Computed values

When CsClF₆ [#166] is calculated with SCAN0, the calculated band gap is 5.49 eV.
We ran PBEsol on Hf₂ScN [#194] (under biaxial strain of -3% in the (10-10) plane) and found that its calculated band gap is 0.00 eV.
We ran r2SCAN on ordered Rb₀.₅K₀.₅CO [#63] (uniaxially strained by -1.5% along [010]) and found that its calculated band gap is 2.87 eV.
We ran HSE12 on Li₂MgSiTe₄ [#82] (constrained to the Li₂MgGeTe₄ lattice) and found that its calculated band gap is 2.89 eV.
When Fe₆ZnGe [#123] is calculated with r²SCAN+rVV10, the calculated band gap is 0.00 eV.
We ran M06-SX on InTi₃Bi₅ [#191] and found that its calculated band gap is 0.00 eV.
We ran r2SCAN on Li2MgHgN2 [R3m] and found that its calculated band gap is 0.00 eV.
When Sr₃Mg₂Cu₂As₄ [#164] is calculated with HSE06, the calculated band gap is 1.07 eV.
We ran r2SCAN on Ba₄SnF₁₀ [#87] and found that its calculated band gap is 5.09 eV.
When Y₄Ir₇Pb₆ [#229] is calculated with vdW-DF3-opt1, the calculated band gap is 0.00 eV.
We ran PBEsol on Mg₂LaSi₂ [#123] and found that its calculated band gap is 0.00 eV.
When PbZn₅Se₆ [#156] (constrained to the PbZn₅S₆ lattice) is calculated with HSE06@PBE, the calculated band gap is 0.97 eV.
We ran PBEsol on V₃Mo₂Cr₄ [#164] and found that its calculated band gap is 0.00 eV.
When HfPd₂In [#123] (uniaxially strained by -1.5% along [100]) is calculated with HSEsol, the calculated band gap is 0.00 eV. As measured, unstrained HfPd2In (Heusler, Fm-3m) has a band gap of 0 eV (a metal, no gap).
We ran TPSSh on hexaiodobenzene (C₆I₆) and found that its calculated band gap is 1.92 eV.
When ordered K₀.₅Rb₁.₅NaIrBr₆ [#8] is calculated with HSE06, the calculated band gap is 3.13 eV.
We ran TASK on MoRu₃ [#25] (uniaxially strained by +1% along [010]) and found that its calculated band gap is 0.00 eV.
When PtIn₂SnO₆ [#146] is calculated with optB88-vdW, the calculated band gap is 0.00 eV.
We ran sX-LDA on Ag6Si2O7 [C2/m] and found that its calculated band gap is 1.48 eV.
When ordered Al₀.₇₅Ga₀.₂₅PS₃Se [#1] is calculated with LDA, the calculated band gap is 1.91 eV.
We ran HSE06 on high-pressure UO₃ (strained +1.8% in shear between [100] and [010]) and found that its calculated band gap is 3.78 eV. Experimentally, unstrained UO3 (phase not stated) has a band gap of 2.3 eV.
When SnGe4Te5 [Cm] (+2% uniaxial strain along [100], other dimensions held) is calculated with PBE0@PBE, the calculated band gap is 1.05 eV.
We ran r2SCAN on Y₅SbBi₄ [#87] and found that its calculated band gap is 0.00 eV.
When PbHfSiO₅ [#15] is calculated with SCAN0, the calculated band gap is 5.56 eV.
We ran PBEsol on SrCd₆ZnAg₃ [#38] (at 2 GPa) and found that its calculated band gap is 0.00 eV.
When TiSn₂S₆ [#162] is calculated with HSEsol, the calculated band gap is 0.88 eV.
When HfVBr₆ [#162] (ferromagnetic alignment) is calculated with HSE06+D3(BJ), the calculated band gap is 2.00 eV.
We ran PBEsol on ordered Cd₀.₈₇₅Hg₀.₁₂₅S₀.₈₇₅Se₀.₁₂₅ [#160] (uniaxially strained by +2% along [0001]) (remark: doubtful: the gap is so narrow that the bands may be crossed or inverted) and found that its calculated band gap is 0.08 eV.
We ran LAK on MgScNO [#57] (at 6 GPa) and found that its calculated band gap is 2.13 eV.
We ran r2SCAN on Ta4InGa [C2/m] (+2% biaxial strain in the (001) plane, other dimensions held) and found that its calculated band gap is 0.00 eV.
We ran HSE06 on Sn₂GeZnSe₄ [#6] and found that its calculated band gap is 0.57 eV.
We ran HSE12s on Zr₂WSi₂ [#127] and found that its calculated band gap is 0.00 eV.